Simulation summary

clean (010)-oriented β-Ga₂O₃ slab, reaction Ga* + Hdmae(g) → Ga(dmae)* + H* (on O) (dmae = 2-dimethylaminoethoxide) at a top Ga atom (originally bonded to 3 O), 1.37 nm² supercell by r2SCAN+rVV10 (remark: not checked against measurements; the surface is metastable, as it has a lower form) => ligand uptake energy (negative = exothermic) -4.24 eV
β-Si3N4 (space group P63/m), interstitial P, charge +2, 1 unpaired electron, no free-carrier scattering, 1e20 defects/cm³, averaged over directions by r2SCAN + T-matrix and Boltzmann transport (remark: this method missed its lab check on dopants that give free carriers; the defect's scattering is probably a little low; leaves out scattering by the defect's spin or reorientation; this method makes the pure crystal's conductivity far too high) => lattice thermal conductivity κL at 300 K with the defect modeled as a massless force-constant perturbation 126 W/mK
outward diffusion of F at the Si-terminated hexagonal MoSi2(10-11) surface, the most weakly bound atom of an adsorbed layer of 9.8 F atoms/nm² (7 per cell), with the others left on the surface, from its most stable site 2.15 to 4.3 Å deep to that up to 2.15 Å deep by rev-vdW-DF2 + harmonic transition-state theory (remark: not checked against measurements; metastable, as a structure with a displaced host atom lies lower) => decimal logarithm of the rate constant k in reciprocal seconds at 200 °C 7.4, decimal logarithm of the rate constant k in reciprocal seconds at 300 °C 8.3, decimal logarithm of the rate constant k in reciprocal seconds at 400 °C 9.0
F-43m ZnTe containing 5.6×10²⁰ cm⁻³ of Br_Te defects (3.12% of Te sites), neutral dopants in a periodic supercell, lattice constants fixed at the undoped r2SCAN+rVV10 values, without SOC by LAK on r2SCAN geometries (remark: not checked against measurements) => free-electron-to-donor ratio n/ND 1
N vacancy near the interface of Si₃N₄ on the polar faces of GaN, 1.2 Å into amorphous Si₃N₄ from interface 1 (Ga face, (0001), of GaN) by TASK (remark: one site in one model; the same calculation in HSE06 missed its lab check) => Et − Ev (+1/0), GaN 2.38 eV, Et − Ev (0/-1), GaN 2.46 eV
a-MgSiO₃, one H2O molecule, at one cell's bottleneck, in a ring of 2 Mg, 5 Si and 7 O atoms, centred 1.75 Å from the nearest atom of the undisturbed glass, closest contact H to O 1.85 Å by r2SCAN on r2SCAN+rVV10 geometries (remark: not checked against measurements; a learned potential made the glass; for the intact gas, which may also react with the glass; one of the path's saddles is unconfirmed, so the barrier may be too low; a lower path may be missing) => permeation energy barrier ΔE_perm (top of the easiest pathway through the glass, with the free gas as zero) 1.44 eV, ETS − E_min for diffusion (TS: highest point of the easiest path through the glass, min: lowest-energy site) 2.12 eV
rock salt GaN with Be on 12.5% of the cation sites and Hf on 12.5% of the cation sites, stress-free, one quasi-random Ga36Be6Hf6N48 cell by r2SCAN+rVV10 => volume/cation 19.36 Å3
non-crystalline Ga-Zn oxide of metal composition Ga:Zn = 1:1, O atom (bonded to 2 Ga and 1 Zn; 3.22 Å from the defect) at an O vacancy (charge 0; the missing O was bonded to 2 Ga and 2 Zn; nearest metals Ga at 1.2 Å, Ga at 1.6 Å, Zn at 2.4 Å, Zn at 2.4 Å and Zn at 3.4 Å) by r2SCAN (remark: such values missed their lab check; a learned potential made the glass) => ¹⁷O quadrupole coupling C_Q (eQV_zz/h) 5.49 MHz, electric field gradient asymmetry parameter 0.43
cyclo[C(CHCH2)CHCHCHCH] adsorbed on Ni/Si-terminated NiSi(010) (axes b < a < c) by rev-vdW-DF2 (remark: this method missed its lab check) => ΔE_form (ref. CH₄(g) and H₂(g)) 5.58 eV
a-HfAl₂O₅, one H2 molecule, lowest-energy site in one cell, centered 1.88 Å from the nearest atom of the pristine glass, shortest contact H–O 2.10 Å by r2SCAN on r2SCAN+rVV10 geometries (remark: not checked against measurements; a learned potential made the glass; for the intact gas, which may also react with the glass) => solution energy E_sol (gas-phase reference, negative = bound) 0.67 eV
gallium nitride GaN (space group P6₃mc, hexagonal), In_Ga at the perfect basal screw dislocation, Burgers vector 1/3⟨11-20⟩, line along ⟨11-20⟩, core structure: shuffle set, in the middle of a six-membered ring, one defect per 12.7 Å of line by dielectric-dependent r2SCAN hybrid on r2SCAN geometries (remark: the same calculation in r2SCAN missed its lab check in Si) => defect–dislocation binding energy for q = 0, positive for attraction 0.82 eV
Ga7AlAs8 (space group F-43m), Zr on Ga's site, an ordered alloy, on the 24g site with 4 As neighbours at a mean 2.46 Å by r2SCAN => net atomic charge of Zr from Bader analysis, defect charge state +1 1.78 e, net atomic charge of Zr from Bader analysis, defect charge state 0 1.60 e
an extra K atom in amorphous Cu50Zr50, relaxed from the largest voids, mean over sites by RPBE on r2SCAN geometries (remark: not checked against measurements; a learned potential made the glass) => dissolution energy relative to bulk K 3.77 eV, saddle-point solution energy of the lowest-barrier hop vs. bulk K 4.60 eV
m-ZrO₂, defect pair of C on the O site and Ga on the Zr site, charge 0, spin 1/2, on the O site with 3 Zr at a mean 2.09 Å, about C1 symmetry, nucleus: O with 1 C at 1.43 Å and 3 Zr at 2.17 to 2.30 Å, 1.43 Å from the atom with the most spin by HSE06 (remark: this charge is never the stable one) => smallest-magnitude principal value of the ¹⁷O hyperfine tensor 3.79 MHz, ¹⁷O A-tensor eigenvalue of intermediate magnitude 6.54 MHz, ¹⁷O A-tensor eigenvalue of largest magnitude -39.8 MHz, core correction A1c to the ¹⁷O Fermi-contact hyperfine coupling 11.2 MHz
hafnium zirconium oxide HfZrO₄ (space group Pc, monoclinic), Au on the Hf site, polar orthorhombic phase, Hf and Zr in alternate (001) planes, charge 0, spin 1/2, about C1 symmetry, nucleus: O with 2 Zr at 2.06 to 2.13 Å and 1 Au at 2.20 Å, with the most spin by PBEsol on HSE06 geometries => ¹⁷O hyperfine coupling (Axx + Ayy + Azz)/3 -50.3 MHz, axial component of the ¹⁷O hyperfine tensor, (A∥ − A_iso)/2 -57.1 MHz, eQV_zz/h at the ¹⁷O nucleus -7.40 MHz, net unpaired spin inside the atomic Voronoi polyhedron 0.359 electrons
IrF₅ adsorbed on the Ir(100) surface by RPBE//rev-vdW-DF2 (remark: the same calculation in rev-vdW-DF2 missed its lab check on binding energies) => free energy of adsorption with harmonic vibrational contributions at 200 °C and 10 Pa -1.26 eV, free energy of adsorption with harmonic vibrational contributions at 300 °C and 10 Pa -0.96 eV, free energy of adsorption with harmonic vibrational contributions at 400 °C and 10 Pa -0.67 eV
zincblende BN, Zn on the B site, net magnetization 1 μB (q = 0), 0 μB (q = -1) by HISS + one-dimensional multiphonon theory with HSE06 coupling (remark: from an extrapolated curve; near or past the s-wave limit, so it only shows fast capture; such values missed their lab check badly, and real capture can be far faster) => direct nonradiative multiphonon hole capture cross section at T = 300 K, initial charge state -1 2.8e-14 cm²
initially bare TiN(100), then modified (N replaced by 2 O: 11.2 per nm²), recoil ejection of Ti from the surface, kick along the outward normal to the Ti atom, which has 5 Ti-O bonds to the surface and lies 0.44 Å below the highest atom, 0.71 nm² cell at 0 K, one trajectory after a recoil of 11.6 eV by r2SCAN molecular dynamics => Ti kinetic energy perpendicular to the surface at 90.08 fs 0.94 eV, Ti kinetic energy perpendicular to the surface at 118.15 fs 0.55 eV, Ti kinetic energy perpendicular to the surface at 157.45 fs 0.33 eV
non-crystalline Ga-Zn oxide of metal composition Ga:Zn = 1:5, Zn atom (bonded to 5 O at 1.96 to 2.37 Å), defect-free, melt-quenched sample 3 by HSE06 on r2SCAN geometries (remark: such values missed their lab check; a learned potential made the glass) => ⁶⁷Zn quadrupolar coupling constant C_Q -10.9 MHz
CH₃CH(CH₃)OH* → CH₃C(CH₃)OH* + H* on Mo(110) already carrying 10.7 × 10¹⁴ CO/cm², supercell area of 1.12 nm² by harmonic transition-state theory on rev-vdW-DF2 (remark: this method missed its lab check on clean surfaces' barriers; the barrier may be too high, as the path starts above the reactants' lowest state; the layer rearranges into a higher form than its reference, and a lower one may exist; the barrier may be too low, as DFT didn't follow the whole path; may be too fast, as any rise to the separated fragments isn't counted) => log₁₀ of the forward rate constant kf (s⁻¹) at 200 °C -3.0, log₁₀ of the forward rate constant kf (s⁻¹) at 300 °C -0.6, log₁₀ of the forward rate constant kf (s⁻¹) at 400 °C 1.0, log10(reaction probability per collision from the gas) at 300 °C, site blocking by the layer ignored -14.5
a-SiO₂ with 4.1 surface OH sites per nm², band of the Si-O stretch of OH bonded to Mo and Si (one mode per cell) at the reacting site before the step O-H* + O-MoCl4* → (O)2MoCl3* + HCl (earlier: MoCl5 binds at O-H and loses Cl as HCl), 1.5 nm² surface cell by r2SCAN+rVV10 (remark: one small patch, and a learned potential made the glass) => mean bond length ⟨r⟩ of the stretching bonds 1.666 Å, Cartesian force constant of the bonded pair projected onto the bond axis 19.4 eV/Å²
a-Ta₂O₅, one triplet O2 molecule, at one cell's bottleneck, in a ring of 6 Ta and 6 O atoms, centred 1.22 Å from the nearest atom of the undisturbed glass, closest contact O to O 2.34 Å by r2SCAN+rVV10 (remark: a learned potential made the glass; bonds of the glass change; the search can miss sites where the gas takes an electron or reacts) => hop distance over the barrier 1.4 Å, max. net displacement of a matrix atom in the diffusion jump 1.0 Å, migration energy Em for that individual jump from its shallower side, computed with coarser settings 0.12 eV, diffusion barrier of that individual hop from its more stable site, with coarser settings 0.43 eV
non-crystalline Ga-Zn oxide of metal composition Ga:Zn = 2:1, O atom (bonded to 2 Ga and 1 Zn; 3.16 Å from the defect) at an O vacancy holding one H (charge +1; as H on metal; the missing O was bonded to 3 Ga; nearest metals Ga at 1.7 Å, Ga at 2.1 Å, Ga at 3.0 Å, Ga at 3.0 Å and Zn at 3.1 Å) by HSE06 on r2SCAN geometries (remark: such values missed their lab check; a learned potential made the glass) => ¹⁷O quadrupole coupling C_Q (eQV_zz/h) -4.72 MHz
Ni(CH₂CHCH₂)₂(ad) → Ni(CH₂CHCH₂)(CH₂CHCH)(ad) + H(ad) on Al/Ni-terminated NiAl(110) precovered with CH₂CHCH₂ at 2.1 × 10¹⁴ cm⁻², supercell area of 0.94 nm² by optB88-vdW//rev-vdW-DF2 (remark: the same calculation in rev-vdW-DF2 missed its lab check on clean surfaces' barriers; any barrier to entering the layer is left out) => ETS − E(gas-phase reactant) -0.17 eV